{"formula": "(CH3)3CNH2 adsorbed on Rh(111) precovered with 3.0 CH2CHCH2 per nm²", "case": "1.01 nm² cell", "xc": "rev-vdW-DF2", "remark": "the layer rearranges into a higher form than its reference, and a lower one may exist", "shortest bond from adsorbate N to surface Rh [Å]": 2.19, "longest C-C bond length within the adsorbate [Å]": 1.53, "C-N bond length within the adsorbate [Å]": 1.51}